perovskite modification of LaAlO3, (110) epitaxial film at a biaxial misfit strain of +2%, C2/c phase, pseudocubic axes chosen so that a ≤ b; DFT-PBEsol (remark: the same calculation in r2SCAN+rVV10 missed its lab check; r2SCAN+rVV10 missed a lab check of how strain shifts anatase's soft mode); ω_soft (E ∥ a): 150 cm^-1; b-axis soft-mode frequency: 150 cm^-1; polar soft-mode frequency ωSM along c: 150 cm^-1; soft-mode fraction of the ionic dielectric constant along a: 0.18; relative contribution of the soft mode to the lattice dielectric constant along b: 0.17; ratio of the soft-mode dielectric strength to the ionic permittivity along c: 0.58
rutile TiO2 with 1 Ga for Ti and 1 interstitial Li in 8 formula units, lowest arrangement found, stress-free, space group P-1, the ideal rutile cell's axes a ≤ b; DFT (LDA) (remark: the same calculation in r2SCAN+rVV10 missed its lab check; undoped rutile TiO2 comes out much too soft); ω_soft (E ∥ a): 61 cm^-1; b-axis soft-mode frequency: 61 cm^-1; polar soft-mode frequency ωSM along c: 127 cm^-1; soft-mode fraction of the ionic dielectric constant along a: 0.30; relative contribution of the soft mode to the lattice dielectric constant along b: 0.11; ratio of the soft-mode dielectric strength to the ionic permittivity along c: 0.21
layered Ruddlesden-Popper perovskite Ca3Zr2O7, (001) film at 0% biaxial strain, space group Cmc21, the ideal Ruddlesden-Popper cell's axes a ≤ b; r2SCAN+rVV10 (remark: this method missed its lab check; r2SCAN+rVV10 missed a lab check of how strain shifts anatase's soft mode); ω_soft (E ∥ a): 103 cm^-1; b-axis soft-mode frequency: 103 cm^-1; polar soft-mode frequency ωSM along c: 91 cm^-1; soft-mode fraction of the ionic dielectric constant along a: 0.11; relative contribution of the soft mode to the lattice dielectric constant along b: 0.11; ratio of the soft-mode dielectric strength to the ionic permittivity along c: 0.22
superlattice of alternating (111) layers of perovskite SrTiO3 and CaTiO3, 1/3 periodicity in cation planes, stress-free cell, space group P21, pseudocubic frame with a ≤ b ≤ c; DFT (LDA) (remark: the same calculation in r2SCAN+rVV10 missed its lab check; functionals disagree on how polar it is; the cell is polar, so this may be a frozen ferroelectric's response; omits the quantum motion that keeps real SrTiO3 non-polar); ω_soft (E ∥ a): 103 cm^-1; b-axis soft-mode frequency: 99 cm^-1; polar soft-mode frequency ωSM along c: 99 cm^-1; soft-mode fraction of the ionic dielectric constant along a: 0.52; relative contribution of the soft mode to the lattice dielectric constant along b: 0.18; ratio of the soft-mode dielectric strength to the ionic permittivity along c: 0.18
layered Ruddlesden-Popper perovskite Sr4Ti3O10, (001) film at +0.5% biaxial strain, space group Cmce, the ideal Ruddlesden-Popper cell's axes a ≤ b; DFT (LDA) (remark: the same calculation in r2SCAN+rVV10 missed its lab check; functionals disagree on whether it's polar; its symmetry isn't settled; r2SCAN+rVV10 missed a lab check of how strain shifts anatase's soft mode); ω_soft (E ∥ a): 54 cm^-1; b-axis soft-mode frequency: 54 cm^-1; polar soft-mode frequency ωSM along c: 183 cm^-1; soft-mode fraction of the ionic dielectric constant along a: 0.42; relative contribution of the soft mode to the lattice dielectric constant along b: 0.42; ratio of the soft-mode dielectric strength to the ionic permittivity along c: 0.30
perovskite modification of SrSnO3, film orientation (001), biaxial strain +3%, space group Pnma (No. 62), pseudocubic frame with a ≤ b; r2SCAN+rVV10 (remark: this method missed its lab check; r2SCAN+rVV10 missed a lab check of how strain shifts anatase's soft mode); ω_soft (E ∥ a): 133 cm^-1; b-axis soft-mode frequency: 133 cm^-1; polar soft-mode frequency ωSM along c: 133 cm^-1; soft-mode fraction of the ionic dielectric constant along a: 0.25; relative contribution of the soft mode to the lattice dielectric constant along b: 0.25; ratio of the soft-mode dielectric strength to the ionic permittivity along c: 0.45
Sr4Ti3O10:La,Al (RP structure, 1 La_Sr and 1 Al_Ti per 2 f.u.), lowest arrangement found, stress-free, space group C2, the ideal Ruddlesden-Popper cell's axes a ≤ b; DFT (LDA) (remark: the same calculation in r2SCAN+rVV10 missed its lab check; the soft mode is very sensitive to the pseudopotentials); ω_soft (E ∥ a): 45 cm^-1; b-axis soft-mode frequency: 147 cm^-1; polar soft-mode frequency ωSM along c: 200 cm^-1; soft-mode fraction of the ionic dielectric constant along a: 0.11; relative contribution of the soft mode to the lattice dielectric constant along b: 0.29; ratio of the soft-mode dielectric strength to the ionic permittivity along c: 0.19
rutile TiO2 with 2 Al for Ti and 1 O vacancy in 16 formula units, lowest arrangement found, (101) film at 0% biaxial strain, space group Fmm2, the ideal rutile cell's axes; DFT (LDA) (remark: the same calculation in r2SCAN+rVV10 missed its lab check; functionals give different space groups; for one orientation of the dopants; the cell is polar, so this may be a frozen ferroelectric's response; r2SCAN+rVV10 missed a lab check of how strain shifts anatase's soft mode; undoped rutile TiO2 comes out much too soft); ω_soft (E ∥ a): 84 cm^-1; b-axis soft-mode frequency: 84 cm^-1; polar soft-mode frequency ωSM along c: 56 cm^-1; soft-mode fraction of the ionic dielectric constant along a: 0.38; relative contribution of the soft mode to the lattice dielectric constant along b: 0.38; ratio of the soft-mode dielectric strength to the ionic permittivity along c: 0.70
Be-doped rock-salt MgO (4 Be replacing Mg in 16 formula units), (001) epilayer with +2% biaxial strain, single SQS realization, P1 symmetry, pseudocubic lattice constants a ≤ b; DFT-PBEsol (remark: the same calculation in r2SCAN+rVV10 missed its lab check; r2SCAN+rVV10 missed a lab check of how strain shifts anatase's soft mode); ω_soft (E ∥ a): 303 cm^-1; b-axis soft-mode frequency: 248 cm^-1; polar soft-mode frequency ωSM along c: 489 cm^-1; soft-mode fraction of the ionic dielectric constant along a: 0.11; relative contribution of the soft mode to the lattice dielectric constant along b: 0.12; ratio of the soft-mode dielectric strength to the ionic permittivity along c: 0.07
(Sb, N) co-doped rutile TiO2 with 2 Sb replacing Ti and 2 N replacing O in 8 formula units, lowest-energy configuration in the search, zero-stress geometry, symmetry Cm, a ≤ b along the parent rutile axes; DFT-PBEsol (remark: the same calculation in r2SCAN+rVV10 missed its lab check; functionals disagree on whether it's polar; the cell is polar, so this may be a frozen ferroelectric's response; undoped rutile TiO2 comes out much too soft); ω_soft (E ∥ a): 44 cm^-1; b-axis soft-mode frequency: 44 cm^-1; polar soft-mode frequency ωSM along c: 135 cm^-1; soft-mode fraction of the ionic dielectric constant along a: 0.24; relative contribution of the soft mode to the lattice dielectric constant along b: 0.24; ratio of the soft-mode dielectric strength to the ionic permittivity along c: 0.14
rutile TiO2, (100) film strained 50% of the way to the lattice of RuO2, space group Pnn2, the ideal rutile cell's axes; DFT-PBEsol (remark: the same calculation in r2SCAN+rVV10 missed its lab check; functionals disagree on how polar it is; the cell is polar, so this may be a frozen ferroelectric's response; r2SCAN+rVV10 missed a lab check of how strain shifts anatase's soft mode; undoped rutile TiO2 comes out much too soft); ω_soft (E ∥ a): 133 cm^-1; b-axis soft-mode frequency: 140 cm^-1; polar soft-mode frequency ωSM along c: 161 cm^-1; soft-mode fraction of the ionic dielectric constant along a: 0.97; relative contribution of the soft mode to the lattice dielectric constant along b: 0.97; ratio of the soft-mode dielectric strength to the ionic permittivity along c: 0.99
B1 MgO, epitaxial (111) film, -2% in-plane biaxial strain, R-3m symmetry, axes apc ≤ bpc ≤ cpc; r2SCAN+rVV10 (remark: this method missed its lab check; r2SCAN+rVV10 missed a lab check of how strain shifts anatase's soft mode); ω_soft (E ∥ a): 443 cm^-1; b-axis soft-mode frequency: 443 cm^-1; polar soft-mode frequency ωSM along c: 443 cm^-1; soft-mode fraction of the ionic dielectric constant along a: 0.67; relative contribution of the soft mode to the lattice dielectric constant along b: 0.67; ratio of the soft-mode dielectric strength to the ionic permittivity along c: 0.67
rutile TiO2, (100) film strained 50% of the way to the lattice of MoO2, space group Pnnm, the ideal rutile cell's axes; DFT (LDA) (remark: the same calculation in r2SCAN+rVV10 missed its lab check; r2SCAN+rVV10 missed a lab check of how strain shifts anatase's soft mode; undoped rutile TiO2 comes out much too soft); ω_soft (E ∥ a): 146 cm^-1; b-axis soft-mode frequency: 125 cm^-1; polar soft-mode frequency ωSM along c: 158 cm^-1; soft-mode fraction of the ionic dielectric constant along a: 0.96; relative contribution of the soft mode to the lattice dielectric constant along b: 0.98; ratio of the soft-mode dielectric strength to the ionic permittivity along c: 1
Y-substituted rutile TiO2 (12-f.u. supercell, 2 Y_Ti, 1 oxygen vacancy), lowest-energy configuration found, zero stress, space group Pm, axes of the ideal rutile cell with a ≤ b; DFT-PBEsol (remark: the same calculation in r2SCAN+rVV10 missed its lab check; the rutile cell can't hold a distortion that may lower it; functionals disagree on whether it's polar; the soft mode is very sensitive to the pseudopotentials; the cell is polar, so this may be a frozen ferroelectric's response; its symmetry isn't settled; undoped rutile TiO2 comes out much too soft); ω_soft (E ∥ a): -14 cm^-1; b-axis soft-mode frequency: -14 cm^-1; polar soft-mode frequency ωSM along c: 227 cm^-1; soft-mode fraction of the ionic dielectric constant along a: 0.59; relative contribution of the soft mode to the lattice dielectric constant along b: 0.59; ratio of the soft-mode dielectric strength to the ionic permittivity along c: 0.15
rutile-phase TiO2 containing 1 Dy and 1 Ta in place of Ti atoms per 8 formula units, lowest-energy configuration in the search, zero-stress geometry, symmetry Cm, a ≤ b along the parent rutile axes; DFT-PBEsol (remark: the same calculation in r2SCAN+rVV10 missed its lab check; the cell is polar, so this may be a frozen ferroelectric's response; undoped rutile TiO2 comes out much too soft); ω_soft (E ∥ a): 17 cm^-1; b-axis soft-mode frequency: 17 cm^-1; polar soft-mode frequency ωSM along c: 83 cm^-1; soft-mode fraction of the ionic dielectric constant along a: 0.50; relative contribution of the soft mode to the lattice dielectric constant along b: 0.50; ratio of the soft-mode dielectric strength to the ionic permittivity along c: 0.41
Sc-substituted rutile TiO2 (8-f.u. supercell, 2 Sc_Ti, 1 oxygen vacancy), stress-free Imm2 phase, lowest-energy configuration sampled, parent rutile axes ordered a ≤ b; DFT (LDA) (remark: the same calculation in r2SCAN+rVV10 missed its lab check; undoped rutile TiO2 comes out much too soft); ω_soft (E ∥ a): 225 cm^-1; b-axis soft-mode frequency: 225 cm^-1; polar soft-mode frequency ωSM along c: 275 cm^-1; soft-mode fraction of the ionic dielectric constant along a: 0.39; relative contribution of the soft mode to the lattice dielectric constant along b: 0.39; ratio of the soft-mode dielectric strength to the ionic permittivity along c: 0.50